DFT results

Compound	Symmetry	Functional	Electron affinity by G0W0 [eV]	Ionisation energy by G0W0 at the most stable face [eV]
zinc-blende MgTe(110) surface	-	G₀W₀@r²SCAN, with the vacuum from r²SCAN	3.13	7.26
BaZn(SeO3)2(010) surface	P21/c	G₀W₀@r²SCAN, with the vacuum from r²SCAN	1.54	8.07